Calculations on a lattice O atom given an initial recoil energy in SiO2 (α-quartz structure, bonded to 2 Si, 180-atom cell at 0 K, kicked along [-0.37 -0.63 1 -0.83], 23° from pointing at a bonded neighbour, on a line that passes 0.6 Å from the Si atom 1.5 Å ahead, one trajectory after a recoil of 35.7 eV) with r2SCAN molecular dynamics yield a distance of the struck atom from its site (at 27.61 fs) of 2.23 Å, a distance of the struck atom from its site (at 41.57 fs) of 1.89 Å, a distance of the struck atom from its site (at 61.98 fs) of 1.43 Å, a distance of the struck atom from its site (at 92.8 fs) of 2.17 Å, a distance of the struck atom from its site (at 140.28 fs) of 1.92 Å and a distance of the struck atom from its site (at 209.81 fs) of 1.90 Å.